amorphous InGaZnO4 with 6.9 OH/nm², band of the O-H stretch of OH bonded to Ga (the lower in wavenumber of 2 such; one mode per cell) at the reacting site after the step O-GaMe2* + H2O → O-GaMe(OH)* + CH4 (earlier: GaMe3 binds at O-H and loses Me as CH4), slab model with a cell area of 1.2 nm²; PBEsol (remark: such values missed their lab check in r2SCAN+rVV10; one small patch, and a learned potential made the glass; the product may have lower forms); harm. freq.: 3613 1/cm
ordered Ga0.5Al0.5Sb [P-4m2], Ni at the Al position, ordered alloy; HSE06 (remark: may be too deep; a charge may not be stable; this method missed its lab check on levels); ZPL energy for hole capture by the -2 charge state: 0.85 eV